r2SCAN+rVV10 run on monoclinic K3Na3Bi7Te14 (Pm, #6) finished: K0 = 30 GPa
DFT (r2SCAN) run on tetragonal MgBeF4 (I41/amd, #141) finished: K0 = 111 GPa
DFT (r2SCAN) run on orthorhombic W2B3 (Cmcm, #63) finished: K0 = 348 GPa
DFT (r2SCAN) run on rhombohedral Cd7Te6S (R3m, #160) finished: K0 = 42 GPa
DFT (r2SCAN) run on rhombohedral Ni3RhSe8 (R-3, #148) finished: K0 = 78 GPa
DFT (r2SCAN) run on orthorhombic Ti8IrPt7Ge8 (Imm2, #44) finished: K0 = 164 GPa
DFT (r2SCAN) run on MgGa2GeN4 (I-42m) finished: K0 = 181 GPa
DFT (r2SCAN) run on cubic Hf3MoN4 (Pm-3m, #221) finished: K0 = 277 GPa
DFT (r2SCAN) run on VFePt2 (Pmmn) finished: K0 = 208 GPa
r2SCAN+U run on monoclinic Ni2TiSi2O8 (C2/m, #12) finished: K0 = 195 GPa
DFT (r2SCAN) run on LaSbSiO6 (P312) finished: K0 = 165 GPa
DFT (r2SCAN) run on triclinic LaY2AuO6 (P-1, #2) finished: K0 = 135 GPa
DFT (LDA) run on rhombohedral Mg2Ta2C3 (R-3m, #166) finished: K0 = 141 GPa
DFT (r2SCAN) run on monoclinic HfZrAl19B42 (Pm, #6) finished: K0 = 194 GPa
r2SCAN+U run on triclinic Na7Pr16MnRu7SiO48 (P-1, #2) finished: K0 = 129 GPa
DFT (r2SCAN) run on Zr2Sn (Pnma) finished: K0 = 111 GPa
r2SCAN+D4 run on monoclinic Pt2GaSe6 (C2/m, #12) finished: K0 = 57 GPa
DFT (r2SCAN) run on tetragonal SmOI (P4/nmm, #129) finished: K0 = 26 GPa
DFT (PBEsol) run on cubic YPd6Sn (Fm-3m, #225) finished: K0 = 163 GPa
r2SCAN+rVV10 run on Nd7B8C8Te2SeS2 (P1) finished: K0 = 108 GPa
DFT (r2SCAN) run on rhombohedral Gd2Y3Sc27O48 (R-3, #148) finished: K0 = 177 GPa
DFT (r2SCAN) run on orthorhombic RbHfAsS (Pmmn, #59) finished: K0 = 33 GPa
r2SCAN+rVV10 run on tetragonal BaY2PdO5 (P4/mbm, #127) finished: K0 = 151 GPa
r2SCAN+U run on orthorhombic Ir2Mo3O12 (Pbcn, #60) finished: K0 = 50 GPa